Calculations on Mo(NH2)(PF3)2 on β-Mo2N(001) with both Mo and N atoms in the terminating layer with rev-vdW-DF2 (remark: some starts fell apart, so it may be short-lived) yield a nearest-neighbour Mo_ads–N_surf distance of 2.17 Å, a shortest Mo_ads–Mo_surf distance of 2.36 Å, a nearest-neighbour F_ads–Mo_surf distance of 2.34 Å, a nearest-neighbour N_ads–Mo_surf distance of 2.17 Å, a maximum Mo–P bond distance in the adsorbate of 2.32 Å and a maximum F–P bond distance in the adsorbate of 1.69 Å.